Calculated properties

* Ta4W, (100) film, about 7 Å thick ({210} on the underlying cubic axes), with Mo for the outermost Ta: HISS calculated E_gap 0.00 eV
* (10-10)-oriented La3CoAl3Sn2 surface (space group #189), 19.2 Å thick layer: PBEsol calculated E_gap 0.00 eV
* BeP2 (space group P41212), (001) surface, 4.2 Å film: HSE06 calculated E_gap 2.13 eV
* Cs2CaZn2S4 (space group #12): HSE06 calculated E_gap 3.59 eV